Computed values

- tetragonal GeSi2 (I4_1/amd), +0.8% biaxial strain parallel to (001): PET-OMat-S (machine-learned potential) volume 22 Å³ per atom
- trigonal Ta4W5 intermetallic (P-3m1): r2SCAN resistivity at 300 K 7 μΩ cm
- orthorhombic NiCuAl intermetallic (Imma): MACE-MPA-0 (machine-learned potential) volume 13 Å³ per atom
- rhombohedral copper tin chloride Cu2SnCl6 (R3), +3% (0001) biaxial strain, out-of-plane dimension fixed: HSE06+D3(BJ) calculated smallest direct gap 2.366 eV, energy relative to the unstrained cell 8.223 meV/atom, mean in-plane stress, positive in tension 1.842 GPa
- Pb5GeTe6 (C2/m): PBEsol (remark: without LO-TO splitting) highest zone-center phonon frequency 111 cm⁻¹
- cubic palladium silicide PdSi2 (Fm-3m): MVS density of states within about 0.2 eV of the Fermi level 0.268 states/eV per atom, mean Fermi velocity 8.040 10⁵ m/s
- tetragonal Mg2ScAu intermetallic (P4mm): r2SCAN resistivity from phonons at 300 K (in the basal plane) 17.41 μΩ cm, resistivity from phonons at 300 K (along c) 16.71 μΩ cm, electron-phonon coupling constant λ 0.324, electrons' mean free path at 300 K 8.638 nm
- tetragonal MgSc3Pd2 intermetallic (P4/mmm): r²SCAN+SOC density of states within about 0.2 eV of the Fermi level 0.717 states/eV per atom
- NdHI2 (P63/mmc), +0.75% shear strain between [11-20] and [0001]: HSE06+D3(BJ) (remark: doubtful: the cells may be in different spin or electronic states, so their differences needn't come from the stated change) calculated band gap 3.0 eV
- tetragonal MgGeP2 (P-4m2), under uniaxial strain of -1% in the [100] direction: PET-OMat-S (machine-learned potential) energy relative to the unstrained cell 0.814 meV/atom, uniaxial stress, positive in tension -1.083 GPa
- monoclinic potassium mercury oxide K6Hg3O (C2/m), at p = 2 GPa: PBEsol (remark: without LO-TO splitting) highest zone-center phonon frequency 300 cm⁻¹
- SiSe2 (Pa-3): HSE06 lowest optical phonon at the zone centre (negative if imaginary) 31.48 cm⁻¹
- monoclinic lead cadmium tin telluride PbCdSn2Te4 (P2/m), ε = -2.4% along [001], all other strain components zero: r2SCAN (remark: without LO-TO splitting) highest zone-center phonon frequency 122 cm⁻¹
- monoclinic Mg6Ga3Si2Ge (C2), -2.4% (001) biaxial strain, out-of-plane dimension fixed: HISS calculated band gap 0.0 eV
- hexagonal lanthanum copper telluride LaCuTe (P-6m2): r2SCAN resistivity times mean free path, ρλ (along c) 81.46 10⁻¹⁶ Ω m²
- trigonal InAl3N3As (P3m1): SevenNet-l3i5 (machine-learned potential) (remark: doubtful: it relaxed to a cell whose proportions differ from the given one's by over 8%) volume 14 Å³ per atom
- Al3N2Sb (P3m1): revTPSS volume 15 Å³ per atom
- rhombohedral RbBrF6 (R-3m), fixed KBrF6 cell: DD-RSH-CAM calculated band gap 7.9 eV
- tetragonal scandium gold silicide ScAu5Si (P4/mmm): r2SCAN calculated band gap 0.0 eV
- rhombohedral ordered Mg0.5Hg0.5O (R-3m): evGW0@r²SCAN calculated smallest direct gap 3.837 eV
- tetragonal NiAuIn4 intermetallic (P4/mmm): r2SCAN resistivity times mean free path, ρλ (along c) 12.08 10⁻¹⁶ Ω m²
- orthorhombic TaPd5 intermetallic (Cmmm), +1.6% biaxial strain parallel to (010): r²SCAN+D3(BJ)+SOC density of states within about 0.2 eV of the Fermi level 0.488 states/eV per atom, energy relative to the unstrained cell 5.869 meV/atom, mean in-plane stress, positive in tension 3.856 GPa
- tetragonal barium lead fluoride BaPbF4 (P4/mmm): r2SCAN formation energy -3.4 eV per atom
- tetragonal ordered Ba0.5Ca0.5F2 (I4_1/amd): PBEsol elastic constant C33 111.5 GPa, elastic constant C44 25.57 GPa, Poisson's ratio (Hill average) 0.328, longitudinal speed of sound in a polycrystal 4.997 km/s, transverse speed of sound in a polycrystal 2.527 km/s, elastic Debye temperature 333.5 K
- r-BN (R3m), -1.5% biaxial strain parallel to (0001): rev-vdW-DF2 energy relative to the unstrained cell 14.21 meV/atom, mean in-plane stress, positive in tension -17.47 GPa
- ScAlN2 (P3m1): r2SCAN calculated band gap 3.6 eV
- monoclinic lithium aluminum gallium iodide Li2AlGaI8 (C2): r2SCAN density 3.772 g/cm³, mean distance to the nearest neighbour 2.602 Å, lattice constant a 9.285 Å, lattice constant b 11.50 Å, lattice constant c 9.286 Å, β of the conventional cell 90.00 °
- tetragonal LaAg2GeSi (I4mm): HSE06 density of states within about 0.2 eV of the Fermi level 0.200 states/eV per atom, shear modulus (Hill average) 57.62 GPa, Young's modulus (Hill average) 142.4 GPa, elastic constant C11 158.3 GPa, elastic constant C12 49.42 GPa, elastic constant C13 60.38 GPa
- Pd3Ga2 (I4/mmm): PBEsol bulk modulus 170 GPa
- tetragonal magnesium gold tin telluride MgAu2SnTe4 (I-4): r2SCAN lowest optical phonon at the zone centre (negative if imaginary) 14.80 cm⁻¹
- hexagonal ordered Ta0.5Nb0.5N (P-62m): LDA formation energy -1.6 eV per atom
- rhombohedral tin telluride SnTe2 (R-3m): r²SCAN+D3(BJ) density of states within about 0.2 eV of the Fermi level 0.345 states/eV per atom